r2SCAN predicts that Ag2SeO4 in Fddd has an electron mass (along c) of 0.31 m_e, an electron mass (along b) of 0.39 m_e and an electron mass (along a) of 0.42 m_e. r2SCAN gives Ba4(CN2)N2 in Pnma an electron mass (along b) of 0.65 m_e, an electron mass (along a) of 1.1 m_e and an electron mass (along c) of 1.2 m_e. r2SCAN gives double perovskite Sr2YBiO6 an electron mass (at 9° from the normal to the ab plane) of 0.62 m_e, an electron mass (along b) of 0.64 m_e and an electron mass (at 9° from a) of 0.76 m_e. r2SCAN gives LaPdF7 in P2_1/c an electron mass (at 9° from c) of 8.0 m_e, an electron mass (at 9° from the normal to the bc plane) of 27 m_e and an electron mass (along b) of 35 m_e.